BaSeF [Cmce]
functional: DFT (r2SCAN)
mass density: 5.08 g/cm^3
energy above the convex hull of competing phases: 17 meV per atom
cohesive energy (E_coh): 4.71 eV/atom

CdDyCsTe₃ [Cmcm]
functional: HSEsol
mass density: 5.98 g/cm^3
energy above the convex hull of competing phases: -14 meV per atom
experiment: density = 5.956 g/cm³ (orthorhombic, X-ray density)

ZrLu₂O₅ [P-1]
functional: DFT (r2SCAN)
mass density: 8.25 g/cm^3
energy above the convex hull of competing phases: 40 meV per atom
cohesive energy (E_coh): 7.36 eV/atom

SrZn2O3 [Pmn21]
functional: DFT (r2SCAN)
mass density: 5.35 g/cm^3
energy above the convex hull of competing phases: 77 meV per atom
cohesive energy (E_coh): 4.23 eV/atom

chalcopyrite MgSiP₂
functional: DFT (r2SCAN)
mass density: 2.28 g/cm^3
energy above the convex hull of competing phases: -76 meV per atom
cohesive energy (E_coh): 3.82 eV/atom
experiment: density = 2.3 g/cm³ (chalcopyrite, 298 K, X-ray)

GaSbTe [Pnma]
functional: r2SCAN+rVV10
mass density: 5.86 g/cm^3
energy above the convex hull of competing phases: 15 meV per atom
cohesive energy (E_coh): 3.04 eV/atom

CuIr₂Sr₂Si₃ [Amm2]
functional: DFT (r2SCAN)
mass density: 7.48 g/cm^3
energy above the convex hull of competing phases: 229 meV per atom
cohesive energy (E_coh): 4.99 eV/atom
DOS at the Fermi level: 0.40 per eV per atom

orthorhombic Ti₄Bi₄SrO₁₅
functional: r2SCAN+rVV10
mass density: 7.48 g/cm^3
energy above the convex hull of competing phases: 3 meV per atom
cohesive energy (E_coh): 5.70 eV/atom
experiment: density = 7.4456 g/cm³ (orthorhombic, four-layer bismuth layer structure, ceramic, X-ray density, X-ray diffraction)

AlSrSiN₃ [P2₁]
functional: DFT (r2SCAN)
mass density: 4.18 g/cm^3
energy above the convex hull of competing phases: 6 meV per atom
cohesive energy (E_coh): 5.54 eV/atom
experiment: AlSrSiN3 (orthorhombic, Cmc21): density = 4.145 g/cm³ (calculated from X-ray cell)

AgDySe₂ [P2₁2₁2₁]
functional: r2SCANh
mass density: 7.18 g/cm^3
energy above the convex hull of competing phases: 8 meV per atom
experiment: density = 7.12 g/cm³ (orthorhombic, AgErSe2 type, X-ray)

bcc Mo, NM calculation
functional: DFT (r2SCAN)
mass density: 10.19 g/cm^3
cohesive energy (E_coh): 5.63 eV/atom
DOS at the Fermi level: 0.553 per eV per atom
experiment: Mo (bcc, Im-3m): density = 10.2 g/cm³ (298 K), cohesive energy = 6.82 eV per atom

CoSnB₂O₆ [R-3]
functional: r2SCAN+U
mass density: 5.08 g/cm^3
energy above the convex hull of competing phases: -5 meV per atom

GeAs₂Te₄ [R-3m]
functional: DFT (r2SCAN)
mass density: 6.02 g/cm^3
cohesive energy (E_coh): 2.65 eV/atom
experiment: density = 6.26 g/cm³ (trigonal, X-ray density)

Zn₂HgPd₅ [I4/mmm]
functional: r2SCAN+rVV10
mass density: 12.11 g/cm^3
energy above the convex hull of competing phases: -16 meV per atom
cohesive energy (E_coh): 3.73 eV/atom
DOS at the Fermi level: 0.22 per eV per atom

Ba₈Sb₁₀O₂₇ [R-3]
functional: DFT (r2SCAN)
mass density: 6.59 g/cm^3
energy above the convex hull of competing phases: 211 meV per atom
cohesive energy (E_coh): 4.62 eV/atom
DOS at the Fermi level: 0.06 per eV per atom

AlY [Cmcm], NM calculation
functional: DFT (r2SCAN)
mass density: 3.76 g/cm^3
cohesive energy (E_coh): 4.32 eV/atom
DOS at the Fermi level: 0.921 per eV per atom
experiment: AlY (Cmcm): density = 3.921 g/cm³ (X-ray density)

Nb₄SiC₃ MAX phase
functional: DFT (r2SCAN)
mass density: 7.19 g/cm^3
energy above the convex hull of competing phases: 55 meV per atom
cohesive energy (E_coh): 7.27 eV/atom
DOS at the Fermi level: 0.45 per eV per atom

Pb₄Tl₅ [I4/mmm]
functional: DFT (r2SCAN)
mass density: 11.11 g/cm^3
energy above the convex hull of competing phases: 3 meV per atom
cohesive energy (E_coh): 2.43 eV/atom
DOS at the Fermi level: 0.44 per eV per atom

W₁₁Ta₅ [Pm]
functional: DFT (r2SCAN)
mass density: 18.50 g/cm^3
energy above the convex hull of competing phases: 26 meV per atom
cohesive energy (E_coh): 8.05 eV/atom
DOS at the Fermi level: 0.37 per eV per atom

Fe5(PO4)4 [P-1]
functional: r2SCAN+U
mass density: 3.59 g/cm^3
energy above the convex hull of competing phases: 20 meV per atom

Ir₃Ti₄ [I4/mmm]
functional: DFT (r2SCAN)
mass density: 12.07 g/cm^3
energy above the convex hull of competing phases: 49 meV per atom
cohesive energy (E_coh): 6.56 eV/atom
DOS at the Fermi level: 0.76 per eV per atom

La3B2N5 [P21/c]
functional: DFT (r2SCAN)
mass density: 6.16 g/cm^3
energy above the convex hull of competing phases: -15 meV per atom
cohesive energy (E_coh): 6.39 eV/atom
experiment: La3B2N5 (monoclinic): density = 6.162 g/cm³ (X-ray density)

forsterite (Mg2SiO4) [Pnma]
functional: DFT (r2SCAN)
mass density: 3.23 g/cm^3
energy above the convex hull of competing phases: -28 meV per atom
cohesive energy (E_coh): 5.86 eV/atom
experiment: density = 3.27 g/cm³ (forsterite, single crystal, synthetic, grown from boric acid flux)

ZnCu₂GeTeS₃ [Cm]
functional: DFT (r2SCAN)
mass density: 4.96 g/cm^3
energy above the convex hull of competing phases: 52 meV per atom
cohesive energy (E_coh): 3.47 eV/atom